According to r²SCAN, CaLaSe2 in P4/mmm (remark: without LO-TO splitting) has a highest optical phonon frequency at Γ of 189 cm^-1.

At the MACE-MPA-0+D3(BJ) (machine-learned potential) level, bismuthinite (Bi2S3) in Pnma (+1.5% biaxial strain in the (100) plane, other dimensions held) shows a lowest zone-centre optic mode frequency (negative when imaginary) of 10.34 cm^-1.

According to r²SCAN, InAgSSe in I2₁2₁2₁, No. 24 has a lattice constant a of 5.930 angstrom, a lattice parameter b of 6.094 angstrom, a cell length c of 11.61 angstrom, a ρ_calc of 5.282 g/cc and an avg. NN distance rNN of 2.532 angstrom.

At the PET-OMat-S (machine-learned potential) level, HgAg₂SiS₄ in I4̄2m, No. 121 shows a cell volume per atom of 23.0 A^3/atom.

At the PET-OMat-S (machine-learned potential) level, Sr₄GeSI₂ in P2/m, No. 10 shows an enthalpy of formation of -1.43 eV per atom.

At the PBEsol level, InGeO₃ in P3̄1m, No. 162 shows an enthalpy of formation of -1.57 eV per atom.

According to LDA, Hg₂Zn₂SSe₂Te in Pmm2, No. 25 has a bulk modulus K of 62 GPa.

According to HSE06, MoNb₅ in Cmmm, No. 65 (uniaxial [010] strain of -3.6%) has a cell volume per atom of 17.3 A^3/atom.